First-principles data

Calculations on gaseous AlBr3(SMe2) (name: tribromo(dimethyl sulfide)aluminium) with ωB97M-V//ωB97X-D3(BJ) yield a S 3p share of the extra electron's orbital in the fragmented anion of 85 %, a Br 4p share of the extra electron's orbital in the fragmented anion of 7 %, a H 1s share of the extra electron's orbital in the fragmented anion of 5 % and a root-mean-square radius of the extra electron's orbital in the fragmented anion of 1.7 Å.